DFT results

formula  space group  system  method  remark  result
Mg2SrBa3P4  Cm, No. 8  -  r2SCAN  -  mean distance from Ba to its 7 nearest neighbours 3.377 Å; mean distance from Sr to its 7 nearest neighbours 3.187 Å
SnGaV4  P4/mmm, No. 123  -  r2SCAN  without LO-TO splitting  highest zone-center phonon 344 cm⁻¹
TiAs  P-6m2, No. 187  -1% biaxial strain in the (0001) plane  AM05  -  volume 16.7 Å³ per atom
Ga6AlAsSb6  Imm2  -  r2SCAN  -  computed smallest direct gap 0.598 eV
BaSrZn  P4/mmm  on the lattice of BaCaZn  HSE06  -  computed band gap 0.00 eV
As2SSe2  R-3m  +1.5% biaxial strain in the (0001) plane  LDA  -  lowest optical phonon at the zone centre (negative if imaginary) 64.54 cm⁻¹
GaLaOSe2  Pca2_1, No. 29  -  HSE06  -  computed band gap 2.61 eV
RhLaGe  I4_1md, No. 109  -  PBEsol  -  resistivity times mean free path, ρλ (in the basal plane) 24.32 10⁻¹⁶ Ω m²; resistivity times mean free path, ρλ (along c) 33.57 10⁻¹⁶ Ω m²; Poisson's ratio (Hill average) 0.418; longitudinal speed of sound in a polycrystal 4.053 km/s; transverse speed of sound in a polycrystal 1.518 km/s; elastic Debye temperature 183.1 K
In4SeS3  Pm  -  vdW-DF-C09  -  computed band gap 0.53 eV
Ge3SnO6  R-3, No. 148  -  PBEsol  -  elastic Debye temperature 504.9 K
CuNbTi2  Fm-3m, No. 225  on the lattice of Ti2NbPd  OFR2  -  computed band gap 0.00 eV
NbV4C4  I4/m, No. 87  -  HSE06  -  lowest optical phonon at the zone centre (negative if imaginary) 145.7 cm⁻¹